{"compound": "Sn2CaBa3O8", "space_group": "No. 164", "method": "rigid-ion Morse (force field)", "elastic stiffness coefficient c44 [GPa]": 10.14, "Poisson's ratio (Hill)": 0.396, "polycrystalline P-wave velocity [km/s]": 3.853, "shear sound speed (polycrystalline) [km/s]": 1.602, "Debye temperature (elastic) [K]": 205.9}